Simulation summary

We ran VASP (LAK) on cation-initiated MgZnCd₂Se₄ on InAs under +0.9% strain (remark: positive if it keeps its carrier in the second material) and found that its valence band offset is 1.24 eV and its conduction band offset is 0.164 eV. We ran HSE06 with PBE spin-orbit shift and PBE potential alignment on cation-initiated In₄P₃As on GaInAs₂ under +0% strain (remark: positive if it keeps its carrier in the second material) and found that its valence band offset is 0.285 eV and its conduction band offset is 0.255 eV.